Formula & System & Method & Remark & Result \\
\hline
the reaction RhO(chd)* → Rh(chd)* + O* on Rh(111) & chd: 1,3-cyclohexadiene & RPBE//rev-vdW-DF2 & this method puts whole depositions too far uphill & reaction energy for separately adsorbed reactants and products -0.41 eV \\
surface decomposition of Mo(CH₂CCH₂)* to Mo* + CH₂CCH₂* over Mo(111) & - & optB88-vdW//rev-vdW-DF2 & this method puts whole depositions too far uphill & reaction energy for separately adsorbed reactants and products 0.17 eV \\
surface reaction cyclo[C(C(C)(CH₃))CCHC(CH₃)(O)CHCH](a) → cyclo[C(C(C)(CH₂))CCHC(CH₃)(O)CHCH](a) + H(a) on the Ru(10-11) facet & - & optB88-vdW//rev-vdW-DF2 & not checked against measurements & reaction energy for separately adsorbed reactants and products -0.07 eV \\
β-Si₃N₄(0001) surface with 6.0 NH₂ and 6.0 NH groups per nm² & etch step (*N)2(*NH)Si(NH2) + HI(g) → (*N)2(*NH)SiI + NH3(g) (HI replacing NH2), periodic surface cell, 1.50 nm² in area & r2SCAN+rVV10 & not checked against measurements & reaction energy from the separated reactants to the separated products -0.32 eV; reaction energy from the separated reactants to the adsorbed products, before desorption -0.61 eV; desorption energy of the gaseous reaction product 0.29 eV \\
dissociation of adsorbed SiH₃OC(CH₃)(CHC(CH₃)(O)) into acac* and SiH₃* on Co(0001) & acac: acetylacetonate & RPBE//rev-vdW-DF2 & not checked against measurements; a lower, chelated state may have been missed & reaction energy for separately adsorbed reactants and products -0.91 eV \\
TiN(111), with a full layer of O in the places of the next N, and H on one O in three & reaction O-H* + Ru(chd)(CO)3 → O-Ru(CO)3(chd·H)* (Ru(chd)(CO)3 = tricarbonyl(1,3-cyclohexadiene)ruthenium), 0.93 nm² cell & optB88-vdW//r2SCAN+rVV10 & not checked against measurements & ΔE_rxn (separated reactants → adsorbed products) -0.81 eV \\
non-crystalline HfO₂ with 6.7 surface OH groups per square nanometer & reaction Hf(NEtMe)4 → HfC12H32N4(H)* (in which the surface's O-H bond parts, with what it took from the surface in brackets; Hf(NEtMe)4 = tetrakis(ethylmethylamido)hafnium) at a full inhibitor layer of (dimethylamino)trimethylsilane (bound by SiMe3(NMe2) + H* → SiC3H9* + C2H7N; 2.5 per nm²), less one molecule per cell,, 1.19 nm² of surface per supercell & optB88-vdW//r2SCAN+rVV10 & not checked against measurements; a product has no bond to the surface, and might desorb; one patch of a glass that a learned potential made & ΔE_rxn (separated reactants → adsorbed products) -1.42 eV \\
the reaction cyclo[CH2CH2CH2CH2CH2]* → cyclo[CH2CH2CH2CH2CH]* + H* on Si-terminated hexagonal MoSi2(10-11) & - & rev-vdW-DF2 & not checked against measurements & reaction energy for separately adsorbed reactants and products -0.34 eV \\
otherwise clean Si(001)-2×1 & reaction PH2* → PH* + H* (decomposition of an adsorbed fragment; the group's H moves to a surface Si atom that is three or more bonds from its site, and its P atom bonds to a surface Si atom that is bonded to its site) at neighbouring atoms of two dimers in one row (Si-PH2 and Si-H), 2.36 nm² cell & rev-vdW-DF2//r2SCAN+rVV10 & not checked against measurements; a state with two lone dangling bonds may have a lower, spin-polarized form; the reference surface isn't in its lowest form & reaction energy -1.15 eV \\
reaction Me-amd* → CH3NC(CH3)NCH2* + H* on Al/Rh-terminated RhAl(110) & Me-amd: N,N'-dimethylacetamidinate & r2SCAN+rVV10//rev-vdW-DF2 & not checked against measurements & reaction energy for separately adsorbed reactants and products -0.16 eV \\
the reaction MoO(NH3)Cl* → MoOCl* + NH3* on Mo/N-terminated β-Mo2N(001) & - & RPBE//rev-vdW-DF2 & this method puts whole depositions too far uphill; the program warned about an electronic state & reaction energy for separately adsorbed reactants and products -0.09 eV \\
adsorbate-free (111) surface of CoSi₂ whose outermost trilayer is Si-Co-Si & reaction Hf(NMe2)4 → C8H23HfN4* + H* (by C-H scission; Hf(NMe2)4 = tetrakis(dimethylamido)hafnium), 1.10 nm² of surface per supercell & r2SCAN+rVV10 & not checked against measurements & ΔE_rxn (separated reactants → adsorbed products) -2.96 eV \\
amorphous Al₂O₃ surface with 7.2 F atoms per nm² & reaction MoOCl4 → MoOCl3* + Cl*, 1.11 nm² of surface per supercell & HSE06-D3(BJ)//r2SCAN+rVV10 & not checked against measurements; one patch of a glass that a learned potential made; the slab has a lower form & ΔE_rxn (separated reactants → adsorbed products) -1.32 eV \\
SiF₂I(a) → SiF₂(a) + I(a) on the (110) face of CsCl-prototype RuSi terminated by both Ru and Si & - & rev-vdW-DF2 & not checked against measurements & reaction energy for separately adsorbed reactants and products -0.12 eV \\